Simulation summary

| formula | space group | system | method | result |
|---|---|---|---|---|
| MnLi$_2$N$_2$ | Ibam | - | r2SCAN+rVV10 | highest magnetic moment on any atom 1.53 μ_B; saturation magnetization 0.00 T |
| Sn$_2$Ca$_2$Si$_3$O$_{12}$ | I4$_1$/acd | compare: mixture | PBEsol against the same mixture | PBEsol energy relative to the mixture of competing phases 37 meV per atom |